Simulation summary

- wurtzite AlN doped with 33.3% La on the cation sites, (0001) film, 0% epitaxial strain, one Al₃₂La₁₆N₄₈ SQS supercell: DFT-LDA (remark: not checked against measurements) longitudinal sound speed along c at open circuit 7.05 km/s
- underdense amorphous InGaZnO₄ of density 5.53 g/cm³, Ga atom (bonded to 4 O; 2.80 Å from the defect) at interstitial H (charge +1; as a hydroxyl; nearest metals In at 2.6 Å, In at 2.6 Å, Ga at 2.8 Å, Zn at 3.1 Å and In at 3.1 Å): LAK on r2SCAN geometries (remark: such values missed their lab check; a learned potential made the glass; includes a lasting rearrangement of the glass) quadrupole coupling C_Q of ⁷¹Ga -20.0 MHz
- gas-phase reaction SiH3Me → SiHMe + H2: transition-state theory on PBE0-D3(BJ) (remark: not checked against measurements; the saddle lies below the separated products) log10 of the high-pressure rate constant in s⁻¹ (200 °C) -12.9, log10 of the high-pressure rate constant in s⁻¹ (300 °C) -8.2, log10 of the high-pressure rate constant in s⁻¹ (400 °C) -4.8
- amorphous Al₂O₃ surface bearing 7.2 OH groups per nm², reaction PH3 → PH2* + H*, 1.11 nm² supercell: rev-vdW-DF2//r2SCAN+rVV10 (remark: r2SCAN+rVV10 missed its lab check on barriers; one patch of a glass that a learned potential made; the slab has a lower form) transition-state energy (relative to the separated reactants) 1.80 eV
- aqueous hydrolysis of the germanium model compound Ge(OH)₃-GeH₃ at the Ge-Ge bond, microsolvated by 3 additional waters, in pure water, associative channel: PBE0-D3(BJ)/SMD//B3LYP-D4 (remark: this method missed its lab check) Gibbs energy of the reactant complex relative to the separated reactants (25 °C) 10.8 kJ/mol, Gibbs energy of the first intermediate relative to the separated reactants (adduct, 25 °C) 84.1 kJ/mol, Gibbs energy of the second transition state relative to the separated reactants (Ge-Ge breaks, 25 °C) 149.9 kJ/mol, Gibbs energy of the second intermediate relative to the separated reactants (with the bond broken and a new group on the center, 25 °C) 147.6 kJ/mol, Gibbs energy of the third transition state relative to the separated reactants (2 H transfers, 25 °C) 147.6 kJ/mol, Gibbs energy of the product complex relative to the separated reactants (25 °C) 25.7 kJ/mol
- MoSi₂ (molybdenum disilicide) (I4/mmm), vacancy-mediated migration of Al, Si-site substitutional–vacancy pair, vacancy also on the Si site: PBEsol on r2SCAN geometries (remark: the same calculation in r2SCAN missed its lab check; may not be converged with the cell's size) activation energy of diffusion at a fixed vacancy concentration 0.71 eV
- interstitial O in amorphous Ga-Zn oxide (Ga:Zn = 1:2), at a site where it rests at charge 0 as a peroxide ion, with O bonded to Ga at 1.90 Å, Zn at 2.08 Å, and O bonded to Zn at 1.92 Å, Zn at 1.98 Å: HSE06 (relaxed in HSE06) (remark: a learned potential made the glass; not checked against measurements, and a related check on crystals missed; one site in one model) transition level above valence band (0/-2) 1.52 eV
- amorphous In-Ga-Zn oxide (In:Ga:Zn = 2:1:3), O atom (bonded to 2 In and 2 Zn; 3.92 Å from the defect) at an O vacancy (charge +2; the missing O was bonded to 1 In and 2 Zn; nearest metals Zn at 2.2 Å, Zn at 2.3 Å, In at 2.4 Å, Zn at 3.1 Å and In at 3.1 Å): HSE06 on r2SCAN geometries (remark: such values missed their lab check; a learned potential made the glass; the sign means little, as η is near 1) quadrupole coupling C_Q of ¹⁷O -2.75 MHz